Computed values

With r²SCAN-L, we obtain for Yb2Sn (P63/mmc) a density of states within about 0.4 eV of the Fermi level of 0.132 states/eV per atom.

Calculations on a neutral Ir vacancy in LaHf2Ir2 (I4/mmm) (25-atom cell) with DFT-r2SCAN yield a density of states within about 0.4 eV of the Fermi level of 0.836 states/eV per atom.

Calculations on a substitutional lanthanum impurity at the yttrium site (La(Y)) in yttrium tantalum nitride YTaN₂ (R3̄m) (1 out of 7) with rev-vdW-DF2 yield a density of states within about 0.4 eV of the Fermi level of 0.339 states/eV per atom.

With DFT-HSE06, we obtain for La substituting for Ca (next to 3 Ba, 1 Ca and 4 Sr) in Ba2Sr2Ca3 (R-3m) (1 in 12) a density of states within about 0.4 eV of the Fermi level of 1.206 states/eV per atom.